{"formula": "LaNi2Ga", "sg": "No. 166", "xc": "DFT (r2SCAN)", "average net Bader charge per La atom [e]": 1.40, "average net Bader charge per Ni atom [e]": -0.63, "average net Bader charge per Ga atom [e]": -0.13}
{"formula": "Ba3Cu17AgP6", "sg": "No. 12", "xc": "DFT (r2SCAN)", "Ba 5d partial density of states at the Fermi level per eV per Ba atom": 0.20, "Cu 3d partial density of states at the Fermi level per eV per Cu atom": 0.095, "Ag 4d partial density of states at the Fermi level per eV per Ag atom": 0.020, "P 3p partial density of states at the Fermi level per eV per P atom": 0.32}
{"formula": "AgBiFe2O6(O2)", "sg": "No. 1", "xc": "r²SCAN+U", "electron effective mass m* [m_e]": 5.90}
{"formula": "ScFe2Si2", "sg": "No. 57", "xc": "r²SCAN shifted to the HSE06 gap", "refractive index along the a axis at 589 nm": 3.71, "index of refraction for b-polarized light (589 nm)": 4.06, "refractive index along the c axis at 589 nm": 3.67}
{"formula": "YbP5", "sg": "No. 4", "xc": "DFT (r2SCAN)", "stiffness coefficient c44 [GPa]": 38.3, "stiffness coefficient c55 [GPa]": 43.6, "stiffness coefficient c66 [GPa]": 33.0, "stiffness coefficient c15 [GPa]": -5.4, "stiffness coefficient c25 [GPa]": -1.3, "stiffness coefficient c35 [GPa]": -8.7}
{"formula": "C4H10Cl4NbS2", "sg": "No. 4", "xc": "r²SCAN+rVV10", "electric field gradient V_zz at Nb [×10²¹ V/m²]": 8.75, "Nb quadrupolar asymmetry parameter η_Q": 0.09, "unsigned quadrupole coupling constant (QCC) of Nb [MHz]": 67.7, "highest Nb NQR frequency [MHz]": 11.3}
{"formula": "ZnGaAlTe4", "sg": "No. 82", "xc": "r²SCAN+rVV10 shifted to the HSE06 gap", "calculated onset energy in excess of the band gap E_g [eV]": 0.33, "direct absorption edge (α = 10 μm⁻¹) [eV]": 2.69, "direct absorption coefficient at 589 nm [per μm]": 0.92, "ideal solar cell efficiency for a 0.5 μm thick absorber with direct absorption only [%]": 16.6}
{"formula": "C4H6HgN8S2", "sg": "No. 14", "xc": "r²SCAN+rVV10 shifted to the HSE06 gap", "n at 589 nm along the indicatrix axis 30° from the crystallographic c axis": 1.86, "index of refraction for b-polarized light (589 nm)": 1.94, "n (λ = 589 nm, E at 34° to a)": 2.14}
{"formula": "palladium diselenide (PdSe2)", "sg": "No. 166", "xc": "r²SCAN+rVV10", "electronic density of states at the Fermi level N(E_F) [per eV per atom]": 0.21}
{"formula": "BaMgSn", "sg": "P63/mmc", "xc": "DFT (r2SCAN)", "average volume per atom [Å³/atom]": 35.0}
{"formula": "Ni6ZnAl", "sg": "P-6m2", "xc": "DFT (r2SCAN)", "plasma frequency ω_p [eV]": 4.17, "√⟨v_F²⟩ [×10⁵ m/s]": 3.53, "resistivity–mean free path product (ρλ) [×10⁻¹⁶ Ω m²]": 12.3, "minimum plasma energy ħω_p [eV]": 3.52, "ω_p,max [eV]": 5.23, "resistivity–mean free path product along the best axis [×10⁻¹⁶ Ω m²]": 8.17}
{"formula": "In2Rh2O7", "sg": "Fd-3m", "xc": "DFT (r2SCAN)", "B_0 [GPa]": 216}
{"formula": "KAgPaSe4", "sg": "No. 11", "xc": "r²SCAN+rVV10", "electronic density of states at the Fermi level N(E_F) [per eV per atom]": 0.12}
{"formula": "C18H34B2FeN2", "sg": "No. 2", "case": "Fe-57 Mossbauer data", "xc": "r²SCAN+rVV10", "isomeric shift of Fe referred to alpha iron [mm/s]": 0.40, "nuclear quadrupole splitting of Fe [mm/s]": 1.94, "electric field gradient V_zz at Fe [×10²¹ V/m²]": 11.7, "Fe quadrupolar asymmetry parameter η_Q": 0.05}
{"formula": "Zr6Ru5Al7", "sg": "P63/mcm", "xc": "DFT (r2SCAN)", "electric field gradient V_zz at Zr [×10²¹ V/m²]": 3.69, "Zr quadrupolar asymmetry parameter η_Q": 0.47, "unsigned quadrupole coupling constant (QCC) of Zr [MHz]": 15.7, "highest Zr NQR frequency [MHz]": 4.53}
{"formula": "Y2CS", "sg": "No. 166", "xc": "DFT (r2SCAN)", "energy separation ΔE to the next valence band [eV]": 0.00}
{"formula": "CsTl3Cl4", "sg": "No. 65", "xc": "r²SCAN+SOC", "valence-band spin splitting [meV]": 0.00, "valence-band spin-splitting strength α_v [eV Å]": 0.00, "conduction-band spin splitting [meV]": 0.00, "conduction-band spin-splitting constant α [eV Å]": 0.00}
{"formula": "Al2RhBr8", "sg": "No. 12", "xc": "r²SCAN+rVV10", "nearest-neighbour Al–Br distance [angstrom]": 2.26, "nearest-neighbour Rh–Br distance [angstrom]": 2.51}
{"formula": "V6NS2", "sg": "No. 12", "xc": "DFT (r2SCAN)", "unsigned quadrupole coupling constant (QCC) of S [MHz]": 3.42, "highest S NQR frequency [MHz]": 1.84}
{"formula": "TiV3Fe4", "sg": "P4/mmm", "xc": "DFT (r2SCAN)", "reflectivity (450 nm) [%]": 52, "reflectivity (550 nm) [%]": 46, "reflectivity (633 nm) [%]": 50, "reflectivity (650 nm) [%]": 50}
{"formula": "Y2IrIn", "sg": "No. 123", "xc": "DFT (r2SCAN)", "interband part of Im ε(ω) at a photon energy of 0.5 eV": 41, "interband part of Im ε(ω) at a photon energy of 0.75 eV": 28, "interband part of Im ε(ω) at a photon energy of 1 eV": 26, "interband part of Im ε(ω) at a photon energy of 1.25 eV": 28, "interband part of Im ε(ω) at a photon energy of 1.5 eV": 19, "interband part of Im ε(ω) at a photon energy of 2 eV": 13}
{"formula": "Ti2W5", "sg": "R-3m", "xc": "DFT (r2SCAN)", "average QTAIM atomic volume of Ti [Å^3]": 9.7, "average QTAIM atomic volume of W [Å^3]": 18.3}
{"formula": "chromium trifluoride (CrF3)", "sg": "No. 227", "experimental value": "CrF3 (R-3c): bulk modulus 29.2 GPa", "xc": "r²SCAN+U", "bandgap pressure coefficient α_P [meV/GPa]": 30.8, "calculated dE_g/d ln V [eV]": -1.94, "calculated rate of change of the minimum vertical gap with the natural logarithm of volume [eV]": -1.93, "d ln μ/d ln V of the magnetic moment μ": 0.06, "bulk modulus B [GPa]": 62.9}
{"formula": "Na3Pm2(BO3)3", "sg": "Amm2", "xc": "DFT (r2SCAN)", "nearest-neighbour B–O distance [angstrom]": 1.36, "nearest-neighbour Na–O distance [angstrom]": 2.31, "nearest-neighbour Pm–O distance [angstrom]": 2.36}
{"formula": "LaPdSbO6", "sg": "No. 149", "xc": "hybrid DFT (HSE06)", "calculated minimum direct band gap [eV]": 3.56, "calculated E_g (with SOC) [eV]": 3.50, "calculated lowest direct bandgap including spin-orbit interaction [eV]": 3.51}
{"formula": "Cs2UF6", "sg": "No. 71", "xc": "r²SCAN+U shifted to the HSE06 gap", "direct absorption edge (α = 1 μm⁻¹) [eV]": 4.71, "calculated onset energy in excess of the band gap E_g [eV]": 1.18, "direct absorption edge (α = 10 μm⁻¹) [eV]": 7.19, "direct absorption coefficient at 589 nm [per μm]": 0.00, "ideal solar cell efficiency for a 0.5 μm thick absorber with direct absorption only [%]": 0.0}
{"formula": "ZrRhSn", "sg": "No. 190", "xc": "DFT (r2SCAN)", "electronic density of states at the Fermi level N(E_F) [per eV per atom]": 0.40}
{"formula": "BaHfV2O8", "sg": "No. 164", "xc": "r²SCAN+SOC", "valence-band spin splitting [meV]": 0.00, "valence-band spin-splitting strength α_v [eV Å]": 0.00, "conduction-band spin splitting [meV]": 0.00, "conduction-band spin-splitting constant α [eV Å]": 0.00}
{"formula": "Ca3Al2(SO4)(OH)2F8·2H2O", "sg": "C2/c", "xc": "DFT (r2SCAN)", "B_0 [GPa]": 66}
{"formula": "Ba2Bi2S5", "sg": "C2/m", "xc": "r²SCAN+rVV10", "unsigned quadrupole coupling constant (QCC) of Bi [MHz]": 173, "highest Bi NQR frequency [MHz]": 28.5}
{"formula": "Sc3Co2In", "sg": "No. 123", "xc": "DFT (r2SCAN)", "unscreened free-carrier plasma energy ħω_p [eV]": 3.89, "smallest principal value of unscreened ħω_p [eV]": 2.90, "energy of the lowest-lying plasmon [eV]": 13.20, "solar absorptance of an opaque sample [%]": 50, "fraction of daylight transmitted by a 10-nm-thick film [%]": 24, "hyperbolic window width [eV]": 0.00}
{"formula": "Ta4Mo3", "sg": "No. 139", "xc": "DFT (r2SCAN)", "plasma frequency ω_p [eV]": 6.93, "√⟨v_F²⟩ [×10⁵ m/s]": 5.95, "resistivity–mean free path product (ρλ) [×10⁻¹⁶ Ω m²]": 6.98, "minimum plasma energy ħω_p [eV]": 5.98, "ω_p,max [eV]": 7.36, "resistivity–mean free path product along the best axis [×10⁻¹⁶ Ω m²]": 6.11}